According to DFT (PBEsol), RbNaPtC2 in P3m1 has an elastic stiffness c33 of 375.3 GPa, an elastic stiffness c44 of 3.86 GPa and a Poisson's ratio (Hill) of 0.331.

According to hybrid DFT (HSE06), Hf4RuCo in I422 has an elastic stiffness c33 of 258.8 GPa, an elastic stiffness c44 of 35.59 GPa and a Poisson's ratio (Hill) of 0.365.

At the DFT (PBEsol) level, tetragonal CaPt₂B₂C in I4/mmm, No. 139 shows an elastic stiffness c33 of 315.4 GPa, an elastic stiffness c44 of 54.61 GPa, a direction-averaged Drude plasma frequency of 3.672 eV, an ωp (basal plane) of 3.669 eV, an unscreened plasma frequency along c of 3.678 eV and a ⟨ρλ⟩ (orientational average) of 26.51 10⁻¹⁶ Ω m².

At the DFT (PBEsol) level, TiMoZn4 in P4/mmm shows an elastic stiffness c33 of 152.2 GPa, an elastic stiffness c44 of 102.6 GPa, a direction-averaged Drude plasma frequency of 4.516 eV, an ωp (basal plane) of 5.145 eV, an unscreened plasma frequency along c of 2.874 eV and a ⟨ρλ⟩ (orientational average) of 13.23 10⁻¹⁶ Ω m².

According to hybrid DFT (HSE06), trigonal Rh₂AlSi₂ in P3̄m1, No. 164 has an elastic stiffness c33 of 381.9 GPa, an elastic stiffness c44 of 49.97 GPa, a Poisson's ratio (Hill) of 0.333, a vL (polycrystal) of 6.435 km s⁻¹, a transverse sound velocity vt of the polycrystalline aggregate of 3.221 km s⁻¹ and an elastic Debye temperature θD of 444.2 K.

According to DFT (PBEsol), rhombohedral InAl₄P₄Sb in R3m, No. 160 has an elastic stiffness c33 of 143.4 GPa, an elastic stiffness c44 of 32.88 GPa, a Poisson's ratio (Hill) of 0.279, a Vickers hardness predicted by an empirical model of 5.755 GPa, a vL (polycrystal) of 6.061 km s⁻¹ and a transverse sound velocity vt of the polycrystalline aggregate of 3.356 km s⁻¹.

According to DFT (LDA), ZrTi2AgN in P4/mmm has an elastic stiffness c33 of 368.5 GPa, an elastic stiffness c44 of 66.69 GPa, a Poisson's ratio (Hill) of 0.294, a vL (polycrystal) of 6.572 km s⁻¹, a transverse sound velocity vt of the polycrystalline aggregate of 3.547 km s⁻¹ and an elastic Debye temperature θD of 481.9 K.

At the hybrid DFT (HSE06) level, tetragonal MgNb₂Rh₃ in P4/mmm, No. 123 shows an elastic stiffness c33 of 260.8 GPa, an elastic stiffness c44 of 84.22 GPa and a Poisson's ratio (Hill) of 0.365.

At the DFT (PBEsol) level, rhombohedral RbBa₂AgBr₆ in R3, No. 146 shows an elastic stiffness c33 of 20.15 GPa, an elastic stiffness c44 of 5.23 GPa, a Poisson's ratio (Hill) of 0.402, a vL (polycrystal) of 2.473 km s⁻¹, a transverse sound velocity vt of the polycrystalline aggregate of 1.002 km s⁻¹ and an elastic Debye temperature θD of 100.5 K.

According to DFT (PBEsol), rhombohedral TiOs in R3̄m, No. 166 has an elastic stiffness c33 of 439.6 GPa, an elastic stiffness c44 of 155.5 GPa, a Poisson's ratio (Hill) of 0.276, a vL (polycrystal) of 5.780 km s⁻¹, a transverse sound velocity vt of the polycrystalline aggregate of 3.217 km s⁻¹ and an elastic Debye temperature θD of 439.1 K.

At the BEEF-vdW level, tetragonal Y₃RuZn₂ in P4/mmm, No. 123 shows an elastic stiffness c33 of 94.45 GPa, an elastic stiffness c44 of 40.15 GPa, a Poisson's ratio (Hill) of 0.291, a vL (polycrystal) of 4.363 km s⁻¹, a transverse sound velocity vt of the polycrystalline aggregate of 2.367 km s⁻¹ and an elastic Debye temperature θD of 280.6 K.

According to DFT (PBEsol), Ti4WCo3 in P4/mmm has an elastic stiffness c33 of 313.4 GPa, an elastic stiffness c44 of 58.76 GPa, a Poisson's ratio (Hill) of 0.366, a vL (polycrystal) of 5.633 km s⁻¹, a transverse sound velocity vt of the polycrystalline aggregate of 2.592 km s⁻¹ and an elastic Debye temperature θD of 366.0 K.

At the DFT (PBEsol) level, trigonal HfNb₂C₃ in P3̄m1, No. 164 shows an elastic stiffness c33 of 534.6 GPa, an elastic stiffness c44 of 239.9 GPa, a direction-averaged Drude plasma frequency of 5.418 eV, an ωp (basal plane) of 5.566 eV, an unscreened plasma frequency along c of 5.108 eV and a ⟨ρλ⟩ (orientational average) of 11.70 10⁻¹⁶ Ω m².

According to hybrid DFT (HSE06), hexagonal SrPtAl in P6̄2m, No. 189 has an elastic stiffness c33 of 141.0 GPa, an elastic stiffness c44 of 44.15 GPa, a Poisson's ratio (Hill) of 0.406, a vL (polycrystal) of 3.463 km s⁻¹, a transverse sound velocity vt of the polycrystalline aggregate of 1.381 km s⁻¹ and an elastic Debye temperature θD of 166.6 K.

According to HSE03, tetragonal SrPt₂GeAl in I4̄m2, No. 119 has an elastic stiffness c33 of 129.9 GPa, an elastic stiffness c44 of 38.83 GPa, a Poisson's ratio (Hill) of 0.368, a vL (polycrystal) of 3.720 km s⁻¹, a transverse sound velocity vt of the polycrystalline aggregate of 1.701 km s⁻¹ and an elastic Debye temperature θD of 210.1 K.

At the rVV10 level, trigonal Zr₂SSeTe₂ in P3m1, No. 156 shows an elastic stiffness c33 of 41.72 GPa, an elastic stiffness c44 of 10.84 GPa and a Poisson's ratio (Hill) of 0.250.

At the DFT (PBEsol) level, tetragonal Nb₄TaMo₃ in P4/mmm, No. 123 shows an elastic stiffness c33 of 367.4 GPa, an elastic stiffness c44 of 62.13 GPa, a Poisson's ratio (Hill) of 0.344, a vL (polycrystal) of 5.563 km s⁻¹, a transverse sound velocity vt of the polycrystalline aggregate of 2.713 km s⁻¹ and an elastic Debye temperature θD of 355.8 K.

According to hybrid DFT (HSE06), SrZnGaGe2 in I-4m2 has an elastic stiffness c33 of 81.04 GPa, an elastic stiffness c44 of 34.52 GPa and a Poisson's ratio (Hill) of 0.318.

According to DFT (LDA), Bi3Sb2S in P-3m1 has an elastic stiffness c33 of 74.30 GPa, an elastic stiffness c44 of 44.58 GPa, a Poisson's ratio (Hill) of 0.360, a vL (polycrystal) of 3.283 km s⁻¹, a transverse sound velocity vt of the polycrystalline aggregate of 1.534 km s⁻¹ and an elastic Debye temperature θD of 168.2 K.

According to hybrid DFT (HSE06), CoIn2 in I4/mcm (remark: doubtful) has an elastic stiffness c33 of 247.5 GPa, an elastic stiffness c44 of 29.56 GPa, a Poisson's ratio (Hill) of 0.299, a vL (polycrystal) of 4.458 km s⁻¹, a transverse sound velocity vt of the polycrystalline aggregate of 2.388 km s⁻¹ and an elastic Debye temperature θD of 297.6 K.

According to DFT (PBEsol), Sc4SnO2Se in P-6m2 has an elastic stiffness c33 of 219.7 GPa, an elastic stiffness c44 of 87.06 GPa, a Poisson's ratio (Hill) of 0.243, a vL (polycrystal) of 6.307 km s⁻¹, a transverse sound velocity vt of the polycrystalline aggregate of 3.674 km s⁻¹ and an elastic Debye temperature θD of 486.2 K.

According to DFT (PBEsol), YAgTe2 in P-3m1 has an elastic stiffness c33 of 97.83 GPa, an elastic stiffness c44 of 23.33 GPa, a Poisson's ratio (Hill) of 0.326, a vL (polycrystal) of 3.586 km s⁻¹, a transverse sound velocity vt of the polycrystalline aggregate of 1.822 km s⁻¹ and an elastic Debye temperature θD of 202.0 K.

According to DFT (PBEsol), trigonal RbZnScBr₆ in P312, No. 149 has an elastic stiffness c33 of 15.13 GPa, an elastic stiffness c44 of 5.53 GPa, a Poisson's ratio (Hill) of 0.326, a vL (polycrystal) of 2.521 km s⁻¹, a transverse sound velocity vt of the polycrystalline aggregate of 1.282 km s⁻¹ and an elastic Debye temperature θD of 132.4 K.

According to DFT (PBEsol), tetragonal La₄P₃Se in I4/mmm, No. 139 has an elastic stiffness c33 of 189.6 GPa, an elastic stiffness c44 of 30.53 GPa, a Poisson's ratio (Hill) of 0.257, a vL (polycrystal) of 5.010 km s⁻¹, a transverse sound velocity vt of the polycrystalline aggregate of 2.864 km s⁻¹ and an elastic Debye temperature θD of 316.5 K.